Computed values

crystal, symmetry, functional, remark, "energy of mixing ΔE_mix (reference states: Ni3In and Co3In, both in space group Pm-3m) [meV/atom]"
intermetallic Co3Ni3In2, "Fmmm, orthorhombic", r2SCAN meta-GGA, doubtful: it includes the strain energy of another functional's geometry, -0.814